N12-SX gives Y4Rh3Pt (No. 123) an electronic density of states near the Fermi level (within about 0.2 eV) of 0.358 states/eV per atom.
SevenNet-0+D3(BJ) (machine-learned potential) gives gadolinium zirconate (No. 12) a volume of 16.8 A^3/atom.
PBEsol gives Nb2Ir2GaBi (No. 122) a volume of 19.2 A^3/atom.
HSE06+D3 gives InGa3Te4 (No. 160) a calculated energy band gap of 0.88 eV.
r2SCAN predicts that FePt2Ni (P4/mmm) (+1.5% biaxial strain in the (001) plane, other dimensions held) has an average nearest-neighbor distance of 2.672 Å, a minimum first-shell distance around Ni of 2.672 Å and a longest Ni–neighbour distance in the first coordination sphere of 2.766 Å.
r2SCAN gives vacancy-ordered double perovskite Rb2SeBr6 (No. 225) (-1.2% uniaxial strain along [111]) a calculated energy band gap of 1.92 eV.
r2SCAN gives CaPdSi3 (No. 65) a formation energy from the elements of -0.49 eV atom⁻¹.
AM05 predicts that wurtzite cadmium(II) oxide (No. 186) (+2% uniaxial strain along [11-20]) has an E(ε) − E(0) of 0.806 meV/atom and a uniaxial tensile stress (negative in compression) of 0.842 GPa.